First-principles data

Task: estimate the r2SCAN+rVV10 result for BiSn2Te (I41/amd).
Answer: states at Fermi level with spin-orbit coupling 0.42 per eV per atom